crystal  case  functional  remark  log10(net TOF / s⁻¹) at 150 °C, without competing reactions  log10(net TOF / s⁻¹) at 250 °C, without competing reactions  log10(net TOF / s⁻¹) at 350 °C, without competing reactions  log10(net TOF / s⁻¹) at 450 °C, without competing reactions
2×1 reconstruction of the Si₀.₅Ge₀.₅ (100) surface terminated with one hydrogen per dimerized atom  reaction GeH4 → GeH3* + H* (opening one of the surface's Si-Ge bonds), supercell area 1.22 nm², p_gas = 10 Pa  transition-state theory on r2SCAN+rVV10  this method missed its lab check on sticking probabilities; one random arrangement of the alloy; with estimated vibrations  -20.5  -16.1  -13.1  -10.9